rev-vdW-DF2 run on the reaction CCHCCHCHCHCO* → CHCHCHCCHC* + CO* on Rh(111) (remark: not checked against measurements) finished: reaction energy (each species adsorbed separately) = -0.47 eV
rev-vdW-DF2//r2SCAN+rVV10 run on bare (110) face of molybdenum, reaction Mo(MeCp)(CO)2(NO) → Mo(MeCp)(CO)2* + NO* (Mo(MeCp)(CO)2(NO) = dicarbonyl(methylcyclopentadienyl)(nitrosyl)molybdenum), 1.12 nm² supercell (remark: not checked against measurements) finished: reaction energy (from the separated reactants to the adsorbed products, with the surface annealed) = -4.78 eV
rev-vdW-DF2 run on the reaction RuCl2(CO)3* + Zn* → RuCl(CO)3* + ZnCl* on Ru(0001) (remark: this method puts whole depositions too far uphill) finished: reaction energy (each species adsorbed separately) = -0.26 eV
r2SCAN+rVV10 run on amorphous HfO2 with 6.7 OH per nm², reaction OH* + Hhfac → hfac* + H2O (Hhfac = hexafluoroacetylacetone (enol)), 1.19 nm² cell (remark: not checked against measurements; one patch of a glass that a learned potential made; other bonds change too) finished: reaction energy (from the separated reactants to the adsorbed products) = -2.20 eV, reaction energy (from the separated reactants to the separated products) = -0.23 eV, desorption energy of the gaseous product = 1.97 eV
rev-vdW-DF2//r2SCAN+rVV10 run on 2×1-reconstructed Si0.5Ge0.5(100) surface, one F per dimer atom, etch step (*Ge)(*GeF)(*Si)SiF + H(g) → (*Ge)(*Si)SiHF + *GeF• (H• breaking the Si-Ge dimer bond, from the Si side), reactant-state bonds at one Si centre: r(Si–F) = 1.59 Å, r(Si–Si) = 2.36 Å, r(Si–Ge) = 2.39/2.47 Å, cell area = 1.22 nm² (remark: not checked against measurements; one random arrangement of the alloy) finished: reaction energy (from the separated reactants to the product) = -2.05 eV
rev-vdW-DF2//r2SCAN+rVV10 run on bare (0001) face of cobalt, reaction [C2H3O2]* + MoO2Cl2 → Cl* + [C2H3O2]MoO2Cl* at a full inhibitor layer of acetic acid (bound by AcOH → C2H3O2* + ½ H2; 6.8 per nm²), less one molecule per cell,, 1.47 nm² supercell (remark: not checked against measurements) finished: reaction energy (from the separated reactants to the adsorbed products) = -1.35 eV
ωB97M-V//r2SCAN+rVV10 run on amorphous SiO2 with 4.1 OH per nm², reaction WF6 → WF5* + F* at a full inhibitor layer of (dimethylamino)trimethylsilane (bound by SiMe3(NMe2) + H* → SiC3H9* + C2H7N; 2.8 per nm²), less one molecule per cell,, 1.45 nm² cell (remark: not checked against measurements; one patch of a glass that a learned potential made; the slab has a lower form) finished: reaction energy (from the separated reactants to the adsorbed products) = -0.64 eV
r2SCAN+rVV10//rev-vdW-DF2 run on C2H2_ad → 2 CH_ad on Al/Ir-terminated IrAl(110) (remark: not checked against measurements) finished: reaction energy (each species adsorbed separately) = 1.20 eV
RPBE//rev-vdW-DF2 run on CH2C* dissociation to CHC* + H* on the (110) face of the γ phase of TiAl, Al-terminated (remark: not checked against measurements) finished: reaction energy (each species adsorbed separately) = -0.30 eV
r2SCAN+rVV10//rev-vdW-DF2 run on elementary step SiH2Cl* → SiHCl* + H* on the Ru/Si-terminated (110) surface of RuSi in the CsCl structure type (remark: not checked against measurements) finished: reaction energy (each species adsorbed separately) = 0.29 eV
RPBE//rev-vdW-DF2 run on NbI5* + Si* → NbI4* + SiI* on Si-terminated NbSi2(10-12) (remark: this method puts whole depositions too far uphill; the surface itself rearranges; a pose with a barely broken bond is lower) finished: reaction energy (each species adsorbed separately) = -1.10 eV
RPBE//rev-vdW-DF2 run on reaction BC* → B* + C* on Al/Ni-terminated NiAl(110) (remark: not checked against measurements) finished: reaction energy (each species adsorbed separately) = 0.11 eV
rev-vdW-DF2//r2SCAN+rVV10 run on Ge(001)-(2×1):H surface, apart from the reacting sites, reaction GeH3* → GeH* + H2(g) (elimination from an adsorbed fragment; the group's H leaves with one of its own H atoms) at the two atoms of one dimer (Ge-GeH3 and Ge-H), 2.56 nm² surface cell (remark: not checked against measurements; the surface rearranged as it relaxed) finished: reaction energy (to the separated products) = 1.04 eV, reaction energy (to the adsorbed products, before desorption) = 1.11 eV, desorption energy of the gaseous product = -0.07 eV
optB88-vdW//rev-vdW-DF2 run on the reaction (CH3)3CNH* → (CH3)3CN* + H* on Si-terminated hexagonal MoSi2(10-11) (remark: not checked against measurements) finished: reaction energy (each species adsorbed separately) = -0.04 eV
r2SCAN+rVV10//rev-vdW-DF2 run on dissociation of adsorbed CH3F into adsorbed CH3 and F on Mo/N-terminated β-Mo2N(001) (remark: not checked against measurements) finished: reaction energy (each species adsorbed separately) = -2.06 eV
HSE06-D3(BJ)//r2SCAN+rVV10 with a CCSD(T) cluster correction run on NH2/NH-terminated β-Si3N4(0001) (6.0 and 6.0 nm⁻², respectively), reaction N-H* + SiH2Cl2 → N-SiHCl2* + H2 (first ligand exchange), 1.50 nm² supercell (remark: not checked against measurements; other bonds change too) finished: reaction energy (from the separated reactants to the separated products) = -1.10 eV, reaction energy (from the separated reactants to the adsorbed products, before desorption) = -1.18 eV, desorption energy of the gaseous product = 0.07 eV
optB88-vdW//rev-vdW-DF2 run on surface reaction Ta(NH2)Cl3(ads) → Ta(HCl)(NH)Cl2(ads) on N-terminated ε-TaN(10-11) (remark: this method puts whole depositions too far uphill) finished: reaction energy (each species adsorbed separately) = 1.15 eV
r2SCAN+rVV10//rev-vdW-DF2 run on surface reaction CH2NH(ads) → CHNH(ads) + H(ads) on C49-TiSi2(021) with Si termination (lattice parameters a < c < b) (remark: not checked against measurements; the surface itself rearranges) finished: reaction energy (each species adsorbed separately) = 0.13 eV
rev-vdW-DF2//r2SCAN+rVV10 run on Si(100)-(2×1), with one Cl on each dimer atom, etch step (*Si)2(*SiCl)SiCl → the surface without it + SiCl2(g) (SiCl2 leaving, with its neighbour's Cl; biaxially strained by -2%), 1.14 nm² cell (remark: r2SCAN+rVV10 missed its lab check on desorption; for the first to leave a perfect terrace) finished: reaction energy (to the separated products) = 4.48 eV
r2SCAN on r2SCAN+rVV10 geometries run on Si44N62H26 model of a-SiN:H with 20% hydrogen content, reaction Si-H + H2O → Si-OH + H2 of one molecule with one Si-H bond, one 1.48 Å bond sampled as typical, leaving H initially bonded to 1 Si, attacked Si lying 1.48 Å from its H neighbour and 1.74, 1.75 and 1.78 Å from its three N neighbours (remark: the same calculation in r2SCAN+rVV10 missed its lab check on reaction energies; the glass is a bond-switching model) finished: reaction energy (from the free gas and the empty glass, with the by-product removed to the gas, negative if favourable) = -1.06 eV
optB88-vdW//rev-vdW-DF2 run on the reaction Pt(CH3)3(Cp)* + H* → Pt(CH3)2(Cp)* + CH4* on Si-terminated PtSi(011) (axes b < a < c) (remark: this method puts whole depositions too far uphill) finished: reaction energy (each species adsorbed separately) = -1.90 eV
rev-vdW-DF2//r2SCAN+rVV10 run on amorphous TiO2 with 4.1 OH per nm², reaction [C4H9S]* + TiCl4 → Cl* + [C4H9S]TiCl3 at a full inhibitor layer of butanethiol (bound by BuSH + OH* → C4H9S* + H2O; 2.7 per nm²), less one molecule per cell,, 1.46 nm² cell (remark: not checked against measurements; in the adsorbed product the ligand only bridges to the surface; one patch of a glass that a learned potential made) finished: reaction energy (from the separated reactants to the adsorbed products) = -0.96 eV
rev-vdW-DF2//r2SCAN+rVV10 run on bare (111) face of platinum, reaction Hf(NEtMe)4 → C12H31HfN4* + H* (by C-H scission; Hf(NEtMe)4 = tetrakis(ethylmethylamido)hafnium), 1.07 nm² supercell (remark: not checked against measurements; its electronic state is in doubt) finished: reaction energy (from the separated reactants to the adsorbed products, with the surface annealed) = -3.37 eV
optB88-vdW//rev-vdW-DF2 run on the reaction SiH4* + Cl* → SiH3* + HCl* on Co/Si-terminated CoSi(100) (remark: not checked against measurements) finished: reaction energy (each species adsorbed separately) = 0.67 eV
rev-vdW-DF2 on r2SCAN+rVV10 geometries run on BPSG dielectric containing three boron and two phosphorus atoms per 14 silicon atoms (represented by Si28B6P4O75), reaction Si-O + H2 → Si-H + H-O of one molecule with one Si-O bond, for one representative 1.61 Å Si–O bond, attacked Si coordinated by 4 O, leaving O by 2 Si, Si–O–Si angle 137° (remark: the same calculation in r2SCAN+rVV10 missed its lab check on reaction energies; the glass is a bond-switching model) finished: reaction energy (from the free gas and the empty glass, negative if favourable) = 1.32 eV
rev-vdW-DF2//r2SCAN+rVV10 run on a-Si2N2O with NH2, OH and NH surface densities of 1.7, 3.4 and 3.4 nm⁻², reaction N-H* + MoF6 → N-MoF5* + HF, 1.18 nm² supercell (remark: not checked against measurements; its edge-sharing tetrahedra may be unusually reactive; one patch of a glass that a learned potential made; other bonds change too; the adsorbed by-product has given its proton to another atom; the slab has a lower form) finished: reaction energy (from the separated reactants to the adsorbed products) = -0.92 eV, desorption energy of the gaseous product = 1.00 eV
r2SCAN+rVV10//rev-vdW-DF2 run on Rh(CO)2* → Rh(CO)* + CO* step on Si-terminated RhSi(011), MnP prototype, with b < a < c (remark: this method puts whole depositions too far uphill) finished: reaction energy (each species adsorbed separately) = 0.66 eV
r2SCAN+rVV10 run on clean InN(10-10), reaction Ga (adatom) + In (top layer) → Ga (top layer) + In (adatom) (an adatom's exchange into the top layer), 1.61 nm² cell (remark: not checked against measurements) finished: reaction energy = -1.02 eV, reaction energy (to the product, at the best site found) = -1.19 eV
optB88-vdW//r2SCAN+rVV10 run on a-Al2O3 (7.2 OH/nm²), reaction O-[C3H9Si]* + MoCp2H2 → O-MoH(C5H5)2* + [C3H9Si]H (MoCp2H2 = bis(cyclopentadienyl)dihydridomolybdenum) at a full inhibitor layer of (dimethylamino)trimethylsilane (bound by SiMe3(NMe2) + H* → SiC3H9* + C2H7N; 2.7 per nm²), 1.11 nm² supercell (remark: not checked against measurements; one patch of a glass that a learned potential made; the slab has a lower form) finished: reaction energy (from the separated reactants to the adsorbed products) = 0.75 eV, reaction energy (from the separated reactants to the separated products) = 1.27 eV
RPBE//rev-vdW-DF2 run on the reaction Ti(NH3)CpCl2* → Ti(NH2)CpCl2* + H* on N/Ti-terminated TiN(100) (remark: this method puts whole depositions too far uphill) finished: reaction energy (each species adsorbed separately) = -0.46 eV
r2SCAN+rVV10//rev-vdW-DF2 run on cleavage of hydrogen from surface-bound N(CH3)3, with CH3N(CH2)CH3 and H both staying adsorbed, on θ-CuAl2(001) terminated by aluminum (remark: not checked against measurements) finished: reaction energy (each species adsorbed separately) = 0.30 eV
rev-vdW-DF2//r2SCAN+rVV10 run on clean (001) facet of m-WO3, ligand transfer O* + SOCl2 → O-SOCl* + Cl*, which hands Cl to a top W atom (originally bonded to 5 O), 1.08 nm² surface cell (remark: not checked against measurements; other bonds change too) finished: reaction energy (from the separated reactants to the product) = -0.43 eV